Within PET-MAD-S 1.6+D3(BJ) (machine-learned potential), In2SeS (space group P-6m2) is found to have a C44 of 9.65 GPa.